Simulation summary

Ga4SiSe2 (R3m, No. 160); PBE; net magnetic moment μ: 0.00 μ_B/atom
Gd8O5N4H2 (R-3m, No. 166); r2SCAN; D_calc: 8.39 g/cm^3; signed distance to the hull of all other phases (positive above): 65 meV/atom; cohesive energy per atom: 6.12 eV atom⁻¹